DFT results

formula & space group & system & method & result & measured \\
\hline
monoclinic ordered PbSe$_{0.2}$Te$_{0.8}$ & No. 12 & - & r2SCAN meta-GGA & a 15.15 Å; unit-cell parameter b 4.571 Å; c-axis length 11.19 Å; ρ$_{calc}$ 8.001 g/cm³; average nearest-neighbor distance 3.189 Å; β (conventional cell) 119.5 ° & - \\
monoclinic ordered Zr$_{0.5}$Ti$_{0.5}$O$_2$ & No. 5 & +1.5% (001) biaxial strain & r2SCAN meta-GGA & a 5.621 Å; unit-cell parameter b 5.634 Å; c-axis length 5.666 Å; ρ$_{calc}$ 4.287 g/cm³; average nearest-neighbor distance 1.926 Å; shortest O nearest-neighbour distance 1.858 Å & unstrained Zr0.5Ti0.5O2 (orthorhombic, Pbcn): density = 5.15 g/cm³ (theoretical density from unit cell) \\